Calculated properties

Formula	Symmetry	Theory	K0 [GPa]
Cs2W3O9(TeO3)	P63	optB88-vdW	59